Calculated properties

Sr2Pt5Zn5 in Pmmm; r²SCAN; optical reflectivity R at 450 nm 50 %; optical reflectivity R at 550 nm 59 %; optical reflectivity R at 633 nm 62 %; optical reflectivity R at 650 nm 62 %
VCoRuAl in F-43m; r²SCAN; optical reflectivity R at 450 nm 62 %; optical reflectivity R at 550 nm 62 %; optical reflectivity R at 633 nm 55 %; optical reflectivity R at 650 nm 54 %
BaMg9Au3 in C2/m; r²SCAN; optical reflectivity R at 450 nm 70 %; optical reflectivity R at 550 nm 73 %; optical reflectivity R at 633 nm 73 %; optical reflectivity R at 650 nm 74 %
Sr5Rh14B10 in Fmmm; r²SCAN; optical reflectivity R at 450 nm 42 %; optical reflectivity R at 550 nm 47 %; optical reflectivity R at 633 nm 49 %; optical reflectivity R at 650 nm 49 %
BaPtSi in P2_13; r²SCAN; optical reflectivity R at 450 nm 48 %; optical reflectivity R at 550 nm 47 %; optical reflectivity R at 633 nm 42 %; optical reflectivity R at 650 nm 42 %
Ta2Pd9Ag in P4/mmm; r²SCAN; optical reflectivity R at 450 nm 60 %; optical reflectivity R at 550 nm 63 %; optical reflectivity R at 633 nm 63 %; optical reflectivity R at 650 nm 63 %
LaCo2B2C in I4/mmm; r²SCAN; optical reflectivity R at 450 nm 52 %; optical reflectivity R at 550 nm 57 %; optical reflectivity R at 633 nm 56 %; optical reflectivity R at 650 nm 56 %
Mg6RhPd2 in P-3m1; r²SCAN; optical reflectivity R at 450 nm 57 %; optical reflectivity R at 550 nm 59 %; optical reflectivity R at 633 nm 63 %; optical reflectivity R at 650 nm 64 %
LaPtZnGe2 in I-4m2; r²SCAN; optical reflectivity R at 450 nm 51 %; optical reflectivity R at 550 nm 50 %; optical reflectivity R at 633 nm 50 %; optical reflectivity R at 650 nm 50 %
Hf2Pd in Fd-3m; r²SCAN; optical reflectivity R at 450 nm 50 %; optical reflectivity R at 550 nm 49 %; optical reflectivity R at 633 nm 47 %; optical reflectivity R at 650 nm 46 %
CrMnZn in Imm2; r²SCAN; optical reflectivity R at 450 nm 52 %; optical reflectivity R at 550 nm 46 %; optical reflectivity R at 633 nm 47 %; optical reflectivity R at 650 nm 47 %
Sr2CaAu4Ga3 in P-4m2; r²SCAN; optical reflectivity R at 450 nm 57 %; optical reflectivity R at 550 nm 60 %; optical reflectivity R at 633 nm 65 %; optical reflectivity R at 650 nm 66 %
SrCuZn3 in Cmcm; r²SCAN; optical reflectivity R at 450 nm 74 %; optical reflectivity R at 550 nm 75 %; optical reflectivity R at 633 nm 75 %; optical reflectivity R at 650 nm 76 %
IrCu6Zn10 in P-31m; r²SCAN; optical reflectivity R at 450 nm 59 %; optical reflectivity R at 550 nm 67 %; optical reflectivity R at 633 nm 69 %; optical reflectivity R at 650 nm 70 %
BaAu6Ge2 in P4/mmm; r²SCAN; optical reflectivity R at 450 nm 60 %; optical reflectivity R at 550 nm 62 %; optical reflectivity R at 633 nm 60 %; optical reflectivity R at 650 nm 60 %
Hf6Ru5Rh in Immm; r²SCAN; optical reflectivity R at 450 nm 43 %; optical reflectivity R at 550 nm 46 %; optical reflectivity R at 633 nm 50 %; optical reflectivity R at 650 nm 51 %